the Al-terminated NiAl(100) slab with W substituted at one Al site 5.7 Å below the surface was studied in rev-vdW-DF2, where its height of W relative to the top atomic plane of the clean surface equals -5.70 angstrom, its distance of W from the ideal lattice position equals 0.02 angstrom, its minimum W–Ni interatomic distance equals 2.50 angstrom, its minimum W–Al interatomic distance equals 2.89 angstrom, its W Bader charge equals 0.33 e and its maximum host-atom displacement equals 0.06 angstrom.